First-principles data

Al on B's site in cubic BAs [F-43m] (neutral) was studied in PBEsol (partly with r2SCAN force constants) + T-matrix and Boltzmann transport (remark: the same calculation in r2SCAN missed its lab check), where its lattice thermal conductivity κ_L (300 K, 1e17 defects/cm³) equals 1240 W/mK, its lattice thermal conductivity at 300 K for a defect concentration of 1 × 10¹⁸ cm⁻³ equals 1090 W/mK, its phonon contribution to the thermal conductivity at 300 K with 1 × 10¹⁹ defects per cm³ equals 578 W/mK, its k_ph (300 K, defect conc. 1e20 cm⁻³) equals 186 W/mK and its lattice thermal conductivity at 300 K for a defect concentration of 1 × 10²¹ cm⁻³ equals 68.8 W/mK.
Within HSE06 (partly with r2SCAN force constants) + T-matrix and Boltzmann transport, carbon on the oxygen site (CO) in bixbyite In₂O₃ [Ia3̄, cubic] (charge state -1, 1 unpaired electron, free-carrier scattering neglected, defect concentration 1 × 10²⁰ cm⁻³) (remark: the same calculation in r2SCAN missed its lab check on dopants that give free carriers; the defect's scattering is probably a little low; leaves out scattering by the defect's spin or reorientation; the change in the bonds probably reaches beyond the atoms calculated) is found to have a lattice thermal conductivity at 300 K with defect scattering from force-constant changes only of 11.5 W/mK.
Within HSE06 (partly with r2SCAN force constants) + T-matrix and Boltzmann transport, B on C's site in C [Fd-3m] (neutral, 1 unpaired electron, 1e20 defects/cm³) (remark: the same calculation in r2SCAN missed its lab check; leaves out scattering by the defect's spin or reorientation; the change in the bonds probably reaches beyond the atoms calculated; rough, as its electronic state depends on the k-points; the force constants are rough) is found to have a LTC at 300 K with the defect modelled solely by its mass difference ΔM of 2580 W/mK and a lattice thermal conductivity at 300 K with defect scattering from force-constant changes only of 1380 W/mK.
Within HSE06 (partly with r2SCAN force constants) + T-matrix and Boltzmann transport, titanium on the zinc site (TiZn) in wurtzite ZnO [P6₃mc, hexagonal] (defects of charge +2 at 1×10²⁰ cm⁻³, no scattering by free electrons or holes, mean over crystal directions) (remark: the same calculation in r2SCAN missed its lab check on dopants that give free carriers; the defect's scattering is probably a little low) is found to have a lattice thermal conductivity κ_L at 300 K for a boundary mean free path of 20 nm of 9.19 W/mK, a lattice thermal conductivity κ_L at 300 K for a boundary mean free path of 100 nm of 17.3 W/mK and a lattice thermal conductivity κ_L at 300 K for a boundary mean free path of 1000 nm of 29.3 W/mK.
Mo on Ga's site in alpha-Ga2O3 [R-3c] (charge +3, no free-carrier scattering, 1e20 defects/cm³) was studied in r2SCAN + T-matrix and Boltzmann transport (remark: this method missed its lab check on dopants that give free carriers; the defect's scattering is probably a little low; the change in the bonds probably reaches beyond the atoms calculated), where its 300 K lattice thermal conductivity k_⊥c equals 13.1 W/mK and its lattice thermal conductivity along the c axis at 300 K equals 14.0 W/mK.
Within PBEsol (partly with r2SCAN force constants) + T-matrix and Boltzmann transport, erbium on the silicon site (ErSi) in beta-SiC (1E20 defects/cc, defect charge -1, free-carrier scattering off) (remark: the same calculation in r2SCAN missed its lab check on dopants that give free carriers; the defect's scattering is probably a little low; from a small supercell, whose images affect the defect strongly) is found to have a lattice thermal conductivity at 300 K with defect scattering from force-constant changes only of 235 W/mK.
Tantalum on the indium site (TaIn) in cubic InAs [F4̄3m, cubic] (defect charge +2, carrier-phonon scattering not included) was studied in PBEsol (partly with r2SCAN force constants) + T-matrix and Boltzmann transport (remark: the same calculation in r2SCAN missed its lab check on dopants that give free carriers; the defect's scattering is probably a little low; the change in the bonds probably reaches beyond the atoms calculated; from a small supercell, whose images affect the defect strongly; the host's gap nearly or wholly closes in this functional), where its lattice thermal conductivity κ_L (300 K, 1e17 defects/cm³) equals 20.8 W/mK, its lattice thermal conductivity at 300 K for a defect concentration of 1 × 10¹⁸ cm⁻³ equals 20.5 W/mK, its phonon contribution to the thermal conductivity at 300 K with 1 × 10¹⁹ defects per cm³ equals 18.4 W/mK, its k_ph (300 K, defect conc. 1e20 cm⁻³) equals 11.1 W/mK and its lattice thermal conductivity at 300 K for a defect concentration of 1 × 10²¹ cm⁻³ equals 4.68 W/mK.
Within PBEsol (partly with r2SCAN force constants) + T-matrix and Boltzmann transport, aluminum on the boron site (AlB) in c-BN (with 1 × 10²⁰ cm⁻³ of charge-neutral defects) (remark: the same calculation in r2SCAN missed its lab check) is found to have a lattice thermal conductivity κ_L at 300 K for a boundary mean free path of 20 nm of 58.4 W/mK, a lattice thermal conductivity κ_L at 300 K for a boundary mean free path of 100 nm of 145 W/mK and a lattice thermal conductivity κ_L at 300 K for a boundary mean free path of 1000 nm of 278 W/mK.
Calcium on the gallium site (CaGa) in wurtzite GaN [P6₃mc, hexagonal] (q = -1, without phonon-carrier scattering, orientational average) was studied in HSE06 (partly with r2SCAN force constants) + T-matrix and Boltzmann transport (remark: the same calculation in r2SCAN missed its lab check on dopants that give free carriers; the defect's scattering is probably a little low), where its lattice thermal conductivity κ_L (300 K, 1e17 defects/cm³) equals 238 W/mK, its lattice thermal conductivity at 300 K for a defect concentration of 1 × 10¹⁸ cm⁻³ equals 236 W/mK, its phonon contribution to the thermal conductivity at 300 K with 1 × 10¹⁹ defects per cm³ equals 217 W/mK, its k_ph (300 K, defect conc. 1e20 cm⁻³) equals 136 W/mK and its lattice thermal conductivity at 300 K for a defect concentration of 1 × 10²¹ cm⁻³ equals 48.0 W/mK.
Within PBEsol (partly with r2SCAN force constants) + T-matrix and Boltzmann transport, arsenic on the nitrogen site (AsN) in β-Si₃N₄ (N Wyckoff site 6h, +2 charge state, As displaced into an interstitial-vacancy-like configuration, defect density 1 × 10²⁰ cm⁻³, phonon-carrier scattering neglected, orientational average) (remark: the same calculation in r2SCAN missed its lab check on dopants that give free carriers; the defect's scattering is probably a little low; this method makes the pure crystal's conductivity far too high) is found to have a lattice thermal conductivity κ_L at 300 K for a boundary mean free path of 20 nm of 14.3 W/mK, a lattice thermal conductivity κ_L at 300 K for a boundary mean free path of 100 nm of 23.0 W/mK and a lattice thermal conductivity κ_L at 300 K for a boundary mean free path of 1000 nm of 32.1 W/mK.
Phosphorus on the gallium site (PGa) in ZB GaAs (1E20 defects/cc, defect charge +2, free-carrier scattering off) was studied in r2SCAN + T-matrix and Boltzmann transport (remark: this method missed its lab check on dopants that give free carriers), where its LTC at 300 K with the defect modelled solely by its mass difference ΔM equals 38.0 W/mK.
Within HSE06 (partly with r2SCAN force constants) + T-matrix and Boltzmann transport, sodium on the gallium site (NaGa) in zinc-blende GaP [F4̄3m, cubic] (defect charge -2, carrier-phonon scattering not included) (remark: the same calculation in r2SCAN missed its lab check on dopants that give free carriers; the defect's scattering is probably a little low) is found to have a lattice thermal conductivity κ_L (300 K, 1e17 defects/cm³) of 112 W/mK, a lattice thermal conductivity at 300 K for a defect concentration of 1 × 10¹⁸ cm⁻³ of 103 W/mK, a phonon contribution to the thermal conductivity at 300 K with 1 × 10¹⁹ defects per cm³ of 71.3 W/mK, a k_ph (300 K, defect conc. 1e20 cm⁻³) of 35.9 W/mK and a lattice thermal conductivity at 300 K for a defect concentration of 1 × 10²¹ cm⁻³ of 14.1 W/mK.